DFT results

DFT-r2SCAN run on tetragonal GaPd₆Ge (P4/mmm) finished: avg. Bader charge (Pd) = -0.20 e, avg. Bader charge (Ga) = 0.69 e, avg. Bader charge (Ge) = 0.49 e
DFT-r2SCAN run on orthorhombic Ir₄RuCr₃ (Pmma) finished: avg. Bader charge (Cr) = 0.97 e, avg. Bader charge (Ru) = 0.07 e, avg. Bader charge (Ir) = -0.75 e
DFT-r2SCAN run on orthorhombic ZnIr₆Hf₅ (Immm) finished: avg. Bader charge (Hf) = 1.80 e, avg. Bader charge (Ir) = -1.56 e, avg. Bader charge (Zn) = 0.34 e
DFT-r2SCAN run on cubic Ru₂MgSb (Fm3̄m) finished: avg. Bader charge (Mg) = 1.61 e, avg. Bader charge (Ru) = -0.93 e, avg. Bader charge (Sb) = 0.24 e
DFT-r2SCAN run on trigonal Ca₆N₃I₂Br (P3̄m1) finished: avg. Bader charge (Ca) = 1.44 e, avg. Bader charge (N) = -2.05 e, avg. Bader charge (I) = -0.82 e, avg. Bader charge (Br) = -0.85 e
DFT-r2SCAN run on cubic CdHg₂La (Fm3̄m) finished: avg. Bader charge (La) = 1.51 e, avg. Bader charge (Hg) = -0.77 e, avg. Bader charge (Cd) = 0.02 e
DFT-r2SCAN run on monoclinic UMn₂Li₃S₆ (C2/m) finished: avg. Bader charge (Li) = 0.90 e, avg. Bader charge (Mn) = 1.29 e, avg. Bader charge (U) = 2.17 e, avg. Bader charge (S) = -1.24 e
DFT-r2SCAN run on monoclinic RuMnP (P2₁/c) finished: avg. Bader charge (Mn) = 0.70 e, avg. Bader charge (Ru) = -0.02 e, avg. Bader charge (P) = -0.68 e
DFT-r2SCAN run on rhombohedral SnGa₈Zn₆ (R3̄) finished: avg. Bader charge (Zn) = 0.05 e, avg. Bader charge (Ga) = -0.06 e, avg. Bader charge (Sn) = 0.18 e
r2SCAN+U run on triclinic MnCr₃P₆O₂₄ (P1) finished: avg. Bader charge (Mn) = 2.16 e, avg. Bader charge (Cr) = 2.27 e, avg. Bader charge (P) = 3.90 e, avg. Bader charge (O) = -1.35 e
DFT-r2SCAN run on cubic GaCuIrMn (F4̄3m) finished: avg. Bader charge (Mn) = 0.84 e, avg. Bader charge (Ir) = -1.36 e, avg. Bader charge (Cu) = 0.01 e, avg. Bader charge (Ga) = 0.52 e
r2SCAN+rVV10 run on monoclinic C₁₂H₁₀HgSe₂ (P2₁/c) finished: avg. Bader charge (Hg) = 0.43 e, avg. Bader charge (C) = -0.07 e, avg. Bader charge (H) = 0.06 e, avg. Bader charge (Se) = -0.09 e
r2SCAN+rVV10 run on trigonal CeNaCsCl₆ (P3̄1c) finished: avg. Bader charge (Cs) = 0.90 e, avg. Bader charge (Na) = 0.88 e, avg. Bader charge (Ce) = 2.22 e, avg. Bader charge (Cl) = -0.67 e
DFT-r2SCAN run on tetragonal BaZnF₄ (barium zinc fluoride) (I4/mcm) finished: avg. Bader charge (Ba) = 1.73 e, avg. Bader charge (Zn) = 1.49 e, avg. Bader charge (F) = -0.81 e
DFT-r2SCAN run on tetragonal Ni₉PrSi₂ (I4₁/amd) finished: avg. Bader charge (Pr) = 1.62 e, avg. Bader charge (Ni) = -0.27 e, avg. Bader charge (Si) = 0.41 e
DFT-r2SCAN run on tetragonal CoFe₄Si (P4/mmm) finished: avg. Bader charge (Fe) = 0.04 e, avg. Bader charge (Co) = -0.24 e, avg. Bader charge (Si) = 0.07 e